DFT results

Compound & Symmetry & Functional & Result \\
\hline
Ba2HoBiO6 & R-3 & DFT (r2SCAN) & density 7.85 g/cm³; energy above competing phases -96 meV/atom \\
Ti7Hg3C6 & P-3m1 & DFT (r2SCAN) & density 8.22 g/cm³; energy above competing phases 19 meV/atom; cohesive energy 5.76 eV/atom; states at Fermi level 0.26 per eV per atom \\